Calculated properties

Calculations on the reaction Rh(Me-amd)(CO)2* → Rh(Me-amd)(CO)* + CO* on Rh(111) precovered with 10.2 Si per nm² (1.57 nm² cell, Me-amd: N,N'-dimethylacetamidinate) with harmonic transition-state theory on optB88-vdW//rev-vdW-DF2 (remark: the same calculation in rev-vdW-DF2 missed its lab check on clean surfaces' barriers; the barrier may be too high, as the path starts above the reactants' lowest state; may be too fast, as any rise to the separated fragments isn't counted) yield a log10 of the reaction probability per gas-surface collision at 300 °C of 0.0.
Calculations on the recoil ejection of SiCl from the surface of silicon (100)-(2×1) with coadsorbed OH and H (one of each per dimer, non-alternating along the row) after replacement of OH with chlorine to a coverage of 0.8 × 10¹⁴ atoms/cm² (surface-normal impulse toward the vacuum on all of SiCl, linked to the slab by 3 Si–Si bonds, its Si located 2.10 Å below the uppermost atom, 1.18 nm² cell at 0 K) with r2SCAN meta-GGA yield a ⟨d(Si-Si)⟩ to the surface before the kick of 2.38 Å, an initial Si-Cl bond length within the group of 2.09 Å and a group Bader charge q_Bader before recoil of -0.13 e.
Calculations on the splitting of an adsorbed C2H6 molecule into 2 CH3 adspecies on W(110) with RPBE//rev-vdW-DF2 (remark: only an estimate, as no saddle converged; the reactant is unbound in this method, so this means little) yield an activation barrier relative to the adsorbed reactant of 1.49 eV.
With r²SCAN on HSE06 geometries, we obtain for the (C_O–K_i) defect complex in quartz (SiO2) (No. 154) (+1 charge state, S = 1, near-C1 symmetry) a spin population summed over all C atoms of 1.68 electrons, a spin population summed over all K atoms of 0.03 electrons, a spin population summed over all O atoms of 0.22 electrons and a spin population summed over all Si atoms of 0.06 electrons.
With r²SCAN+rVV10, we obtain for a 6-atom Pd cluster on β-Si3N4(10-10) with 4.5 NH2 and 4.5 NH per nm² (lowest flat-lying form) (remark: a lower flat form between the capping groups may have been missed; the flat form isn't level) a minimum Pd–Pd distance within the cluster of 2.45 Å, a nearest-neighbor distance to a surface N atom of 2.20 Å, a total Bader charge of the cluster of -0.33 e, a cluster net spin magnetic moment from Hirshfeld analysis of 2.0 μ_B and a cluster/support interaction energy with the isolated cluster kept at its adsorbed geometry (positive for attraction) of 4.89 eV.
With rev-vdW-DF2, we obtain for the band of the bend of OH bonded to two Hf (the 3rd highest in wavenumber of 5 such; 2 modes per cell) at the reacting site after the step O-H* + O-HfCl3* → (O)2HfCl2* + HCl (earlier: HfCl4 binds at O-H and loses Cl as HCl) on a-HfO2 (6.7 OH/nm²) (1.2 nm² surface cell) (remark: such values missed their lab check in r2SCAN+rVV10; one small patch, and a learned potential made the glass; the product may have lower forms) an ω_harm (intensity-weighted mean) of 779 cm⁻¹.
Calculations on CHOH on Ru(0001) precovered with C(CH2)3 (trimethylenemethane) at 2.9 per nm² (1.02 nm² cell, tmm: trimethylenemethane) with rev-vdW-DF2 (remark: an adsorbed state may be short-lived) yield a net adsorbate charge (Bader partitioning of the electron density) of -0.44 e, a work function shift upon adsorption of -0.06 eV and a maximum harmonic vibrational wavenumber of the adsorbate of 3489 cm⁻¹.
With r²SCAN+rVV10, we obtain for GaN(0001) with 75% of the surface Ga atoms terminated by OH and 25% by H2O, after adsorption of 1.9 HCl/nm² (1.05 nm² supercell) (remark: a rebuilt layer, which a real surface needn't reach; the polar slab has an unscreened field; the starting surface has a lower form) a total number of ruptured back bonds in the cell of 8.
Calculations on the reaction Ti(N(CH3)2)2Cl2* + H* → Ti(N(CH3)2)2Cl* + HCl* on Si-terminated C49-TiSi2(021) (axes a < c < b) with rev-vdW-DF2 (remark: this method missed its lab check) yield a transition-state energy relative to the separately adsorbed reactants of 1.50 eV.
With optB88-vdW//rev-vdW-DF2, we obtain for the reaction AlH3(N(CH3)3)* → AlH2(N(CH3)3)* + H* on Al-terminated RuAl(100) precovered with 5.6 Cl per nm² (supercell area of 1.07 nm²) (remark: the same calculation in rev-vdW-DF2 missed its lab check on clean surfaces' barriers; the search may have missed a lower arrangement of the layer; any barrier to entering the layer is left out) an apparent activation barrier, referenced to the gas-phase reactant of -2.56 eV.
With r²SCAN with semicore states, we obtain for a Zn atom (bonded to 4 O at 1.94 to 2.08 Å) in amorphous Ga-Zn oxide (Ga:Zn = 1:1) (defect-free, quenched sample 3) (remark: such values missed their lab check; a learned potential made the glass) a C_Q(⁶⁷Zn) of 13.1 MHz.
Calculations on the reaction O(surface) + H2S(g) → S(surface) + H2O(g) on rearranged form of bare monoclinic ZrO2(001), after replacing 11.2 O per nm² by S (1.07 nm² supercell) with RPBE//r²SCAN+rVV10 (remark: not checked against measurements; a rebuilt layer, which a real surface needn't reach) yield an average reaction energy from zero to this coverage of 0.45 eV and a mean energy of reaction for raising the coverage from 8.4 per nm² to this value of 0.62 eV.